Crystal & Space group & Functional & Remark & Magnetic moment per atom [μB per atom] \\
\hline
Ta3Ni5 & P4/mmm & PBE & - & 0.05 \\
KAgFeTe2 & Cmme & r2SCAN & - & 0.00 \\
Ni2MnO4 & Imma & r2SCAN+U & the magnetic order is undecided & 0.14 \\
ZrSiSb & P4/nmm & r2SCAN & - & 0.00 \\
BaCdSn & C2/m & r2SCAN & - & 0.00 \\
LiOsWO6 & P321 & HSE06 & - & 0.00 \\
K2LiAlAs2 & Ibam & r2SCAN & - & 0.00 \\
CsCd3AuTe4 & C222 & r2SCAN+rVV10 & - & 0.00 \\
calcite-type AlBO3 & R-3c & PBE & - & 0.00 \\
Al3MoO6 & R3 & r2SCAN+U & - & 0.00 \\
TiOF2 & P4mm & r2SCAN+rVV10 & - & 0.00 \\
K2RhS2 & Immm & r2SCAN & - & 0.00 \\